Within transition-state theory on PBEsol with r2SCAN+rVV10's prefactor, a lone Ru adatom on the Zn-alloyed Mo(110) surface, with Zn in 25% of top-layer sites (remark: not checked against measurements; the added element's arrangement is assumed; the prefactor is assumed, and may be tenfold off) is found to have a rate per path of the adatom exchange mechanism with a surface-layer atom at 25 °C of 0.00074 s⁻¹, a rate per path of the adatom exchange mechanism with a surface-layer atom at 100 °C of 0.91 s⁻¹, a rate per path of the adatom exchange mechanism with a surface-layer atom at 250 °C of 3000 s⁻¹ and a rate per path of the adatom exchange mechanism with a surface-layer atom at 400 °C of 270000 s⁻¹.
Within transition-state theory on r2SCAN+rVV10 with PBEsol's prefactor, Ru/Ir(110) (single adatom) (remark: this method missed its lab check on barriers; the program warned about an electronic state; functionals disagree on its spin; the slab's magnetism may be an artefact; the prefactor is assumed, and may be tenfold off) is found to have a rate per path of the adatom exchange mechanism with a surface-layer atom at 25 °C of 3.7e-07 s⁻¹, a rate per path of the adatom exchange mechanism with a surface-layer atom at 100 °C of 0.0019 s⁻¹, a rate per path of the adatom exchange mechanism with a surface-layer atom at 250 °C of 33 s⁻¹ and a rate per path of the adatom exchange mechanism with a surface-layer atom at 400 °C of 7300 s⁻¹.
Within transition-state theory on PBEsol with r2SCAN+rVV10's prefactor, a single Mo atom adsorbed on Cu(110) at a biaxial strain of −1.5% (remark: not checked against measurements; the adatom is metastable, as it's lower once it enters or rearranges the surface; functionals disagree on its spin; the prefactor is assumed, and may be tenfold off) is found to have a rate per path of the adatom exchange mechanism with a surface-layer atom at 25 °C of 1.8e+10 s⁻¹ and a rate per path of the adatom exchange mechanism with a surface-layer atom at 100 °C of 4.4e+10 s⁻¹.
Within transition-state theory on PBEsol with r2SCAN+rVV10's prefactor, a lone Mo adatom on the Ge-alloyed W(110) surface, with Ge in 25% of top-layer sites (remark: not checked against measurements; the adatom is metastable, as it's lower once it enters or rearranges the surface; the added element's arrangement is assumed; the prefactor is assumed, and may be tenfold off) is found to have a rate per path of the adatom exchange mechanism with a surface-layer atom at 25 °C of 1.4e+07 s⁻¹, a rate per path of the adatom exchange mechanism with a surface-layer atom at 100 °C of 1.5e+08 s⁻¹, a rate per path of the adatom exchange mechanism with a surface-layer atom at 250 °C of 2.2e+09 s⁻¹ and a rate per path of the adatom exchange mechanism with a surface-layer atom at 400 °C of 1e+10 s⁻¹.
Within transition-state theory on PBEsol with r2SCAN+rVV10's prefactor, a lone Ru adatom on the Cu-alloyed Ta(110) surface, with Cu in 25% of top-layer sites (remark: not checked against measurements; the added element's arrangement is assumed; the prefactor is assumed, and may be tenfold off) is found to have a rate per path of the adatom exchange mechanism with a surface-layer atom at 25 °C of 280 s⁻¹, a rate per path of the adatom exchange mechanism with a surface-layer atom at 100 °C of 30000 s⁻¹, a rate per path of the adatom exchange mechanism with a surface-layer atom at 250 °C of 6e+06 s⁻¹ and a rate per path of the adatom exchange mechanism with a surface-layer atom at 400 °C of 1.1e+08 s⁻¹.
a lone Mo adatom on the Pb-alloyed Co(0001) surface, with Pb in 25% of top-layer sites was studied in transition-state theory on RPBE (remark: not checked against measurements; the adatom is metastable, as it's lower once it enters or rearranges the surface; the added element's arrangement is assumed; the prefactor is assumed, and may be tenfold off), where its rate per path of the adatom exchange mechanism with a surface-layer atom at 25 °C equals 6.2e-05 s⁻¹, its rate per path of the adatom exchange mechanism with a surface-layer atom at 100 °C equals 0.14 s⁻¹, its rate per path of the adatom exchange mechanism with a surface-layer atom at 250 °C equals 880 s⁻¹ and its rate per path of the adatom exchange mechanism with a surface-layer atom at 400 °C equals 110000 s⁻¹.
Within transition-state theory on PBEsol, a lone copper adatom on a pseudomorphic Ni monolayer film on Ru(0001) (remark: not checked against measurements; the added element's arrangement is assumed; the prefactor is assumed, and may be tenfold off) is found to have a rate per path of the adatom exchange mechanism with a surface-layer atom at 25 °C of 61 s⁻¹, a rate per path of the adatom exchange mechanism with a surface-layer atom at 100 °C of 8000 s⁻¹, a rate per path of the adatom exchange mechanism with a surface-layer atom at 250 °C of 2.1e+06 s⁻¹ and a rate per path of the adatom exchange mechanism with a surface-layer atom at 400 °C of 4.5e+07 s⁻¹.